First-principles data

Within r2SCAN, TiV5Pd2 (P-4m2) is found to have a width of hyperbolic range of 0.00 eV and a mean interband ε2 from 800 to 2500 nm of 65.

Within r2SCAN, La<sub>2</sub>AgZn<sub>2</sub> (P4/mbm) is found to have a width of hyperbolic range of 0.00 eV and a mean interband ε2 from 800 to 2500 nm of 59.